Simulation summary

r²SCAN gives Ti₂Co₂Ag (P4/mbm, #127) (in the Hf₂Co₂Ag lattice) a near-Fermi-level density of states (DOS, window half-width ≈ 0.2 eV) of 0.831 states/eV per atom, a VRH shear modulus G of 40.59 GPa, an E_VRH of 102.9 GPa, a single-crystal elastic constant C11 of 118.9 GPa, a single-crystal elastic constant C12 of 68.43 GPa and a single-crystal elastic constant C13 of 39.29 GPa.
r²SCAN predicts that CsTaCl₃ (P6₃/mmc, #194) (remark: doubtful: a missing or small moment may come from starting with too little spin, or none) has a near-Fermi-level density of states (DOS, window half-width ≈ 0.2 eV) of 0.309 states/eV per atom.
r²SCAN gives CsEuTe₂ (P6₃/mmc, #194) a near-Fermi-level density of states (DOS, window half-width ≈ 0.2 eV) of 0.802 states/eV per atom, a spin polarization near the Fermi level of 76.86 % and a maximum local spin moment of 6.287 μ_B.
WC gives WSi (P2₁3, #198) a near-Fermi-level density of states (DOS, window half-width ≈ 0.2 eV) of 0.583 states/eV per atom.
vdW-DF-cx predicts that B₄N₂PAs (Pmm2, #25) has a near-Fermi-level density of states (DOS, window half-width ≈ 0.2 eV) of 0.020 states/eV per atom.
LDA gives RhNi₃Cu₄ (I4/mmm, #139) (under 20 GPa pressure) a near-Fermi-level density of states (DOS, window half-width ≈ 0.2 eV) of 1.499 states/eV per atom, a spin polarization near the Fermi level of -16.24 % and a maximum local spin moment of 0.195 μ_B.
r²SCAN predicts that Co2Al3Ni3 (Pm) has a near-Fermi-level density of states (DOS, window half-width ≈ 0.2 eV) of 0.513 states/eV per atom, a spin polarization near the Fermi level of -26.28 % and a maximum local spin moment of 1.318 μ_B.
PBEsol gives Re₂Ir₃Zn (P4/mmm, #123) a near-Fermi-level density of states (DOS, window half-width ≈ 0.2 eV) of 0.666 states/eV per atom.
PBEsol predicts that TiMoPd₄ (C2/m, #12) has a near-Fermi-level density of states (DOS, window half-width ≈ 0.2 eV) of 0.694 states/eV per atom, a VRH shear modulus G of 92.60 GPa, an E_VRH of 243.9 GPa, a ν_VRH of 0.317, an isotropic aggregate VP of 5.651 km/s and a polycrystalline transverse sound velocity of 2.926 km/s.
PBEsol gives BaNiS₃ (P6₃/mmc, #194) (in the BaPdS₃ lattice) a near-Fermi-level density of states (DOS, window half-width ≈ 0.2 eV) of 0.306 states/eV per atom.
vdW-DF2 predicts that CaRuFeP₂ (I-4m2, #119) has a near-Fermi-level density of states (DOS, window half-width ≈ 0.2 eV) of 0.466 states/eV per atom.
HSE06 predicts that YFeIn (C2/m) (remark: doubtful: it relaxed to a cell whose proportions differ from the given one's by over 8%) has a near-Fermi-level density of states (DOS, window half-width ≈ 0.2 eV) of 0.418 states/eV per atom, a spin polarization near the Fermi level of 2.89 % and a maximum local spin moment of 2.935 μ_B.
LAK predicts that TiNiCo₂ (P4/mmm, #123) (remark: doubtful) has a near-Fermi-level density of states (DOS, window half-width ≈ 0.2 eV) of 0.411 states/eV per atom, a mean magnitude of the group velocity on the Fermi surface of 3.717 10⁵ m/s, a spin polarization near the Fermi level of -84.34 % and a maximum local spin moment of 1.474 μ_B.
PBEsol gives Sr6ZnAl (Cmmm) a near-Fermi-level density of states (DOS, window half-width ≈ 0.2 eV) of 0.833 states/eV per atom.
PBEsol gives Nb₃Mn₂Pd (P4/mmm, #123) (remark: doubtful: the average over energy may be far from the value at the Fermi level itself, and can even change the other way) a near-Fermi-level density of states (DOS, window half-width ≈ 0.2 eV) of 0.536 states/eV per atom.
optB86b-vdW predicts that TaNbPdS₆ (Cm, #8) has a near-Fermi-level density of states (DOS, window half-width ≈ 0.2 eV) of 0.161 states/eV per atom.